Formula, Symmetry, Case, Theory, Remark, Result, measured
Ca-Mg-Cu compound CaMg₆Cu₆, P6/mmm, "neutral vacancy on the Mg sublattice (V_Mg) (14-fold site), 39-atom supercell, referenced to the pure elements", GAM, doubtful: it includes the strain energy of another functional's geometry, formation energy 2.58 eV, -
LiSc₂RuO₆ (lithium scandium ruthenium oxide), P2₁/c, "neutral antisite Li on the Ru sublattice (Li_Ru), 40-atom supercell, referenced to the pure elements", vdW-DF2, not the ground state; doubtful: it includes the strain energy of another functional's geometry, formation energy 2.03 eV, -
Ag9Al2Sn, P4/mmm, "neutral Ag vacancy (site 1 of 4), 24-atom cell", DFT-HSE06, -, mean density of states in a window of roughly ±0.4 eV centred on EF 0.283 states/eV per atom, -
KScS2, R-3m, -, DFT-r2SCAN, -, ΔHf -2.06 eV per atom, -
Ca₂PbSnO₆ (calcium lead tin oxide), -, "slab model of the (010) surface, approximately 12 Å thick, indexed in the unit cell of the ordered structure", DFT-r2SCAN, -, EA 5.10 eV, -
LiNbO3-type MgTiO3, R3c, "V substituting for Ti, 1 in 8", DFT-HSE06, doubtful, calculated width of the largest electronic gap close to EF 2.569 eV, "undoped MgTiO3 (geikielite, R-3): band gap = 3.7 eV"
Sn3Ge4C, P3m1, "(11-20) surface, 8.1 Å film", DFT-PBEsol, -, specific surface energy 0.61 J m⁻², -
ordered Sr₀.₅Ca₀.₅Ni₂Sn, P6̄m2, "neutral vacancy on the Sr sublattice (V_Sr), 32-atom supercell, referenced to the pure elements", DFT-HSE06, doubtful: it includes the strain energy of another functional's geometry, formation energy 3.08 eV, -